DFT results

At the r2SCAN+rVV10 level, K₅BiCl₈ (I4̄, No. 82) shows a band center ε_3p − E_VBM of occupied Cl states of -1.09 eV.

According to r²SCAN, MnPt8Al2 (C2/m) has a shortest Pt–Al distance of 2.54 Å and a shortest Mn–Pt distance of 2.63 Å.